Calculated properties

crystal & system & functional & C_Q(⁶⁹Ga) [MHz] & quadrupole asymmetry parameter & Voronoi spin population of the atom [electrons] \\
\hline
wurtzite gallium mononitride & Fe_Ga-V_N pair, charge +3, spin 5/2, about C3v symmetry, nucleus: Ga with 4 N at 1.94 to 1.96 Å, 4.11 Å from the atom with the most spin, mean of 3 alike & HSE06 hybrid DFT & 3.21 & 0.85 & 0.000 \\